According to r2SCAN, a (001)-oriented ScBN₂ surface in C2/m (9.8 Å film) has a surface energy γ of 0.51 J/m2.
According to PBEsol+DMFT, Hf2PdGe2 in P4/mbm has a largest screened d-shell local moment in the paramagnetic phase of 0.013 μB, a highest instantaneous on-site magnetic moment of the d electrons of 0.792 μB and an effective mass enhancement of 1.008.
At the r²SCAN+D3(BJ)-ATM level, a Sb dopant on a Sn site in CaLaPt₄Sn₂ in P6̄m2 (1 in 8) shows a substitutional energy of 0.07 eV.
At the rSCAN level, a Ru dopant on a Ta site (site 1 of 2) in BiTaO₄ in P1̄ (1 in 4) shows a cell spin magnetic moment of 3 μB.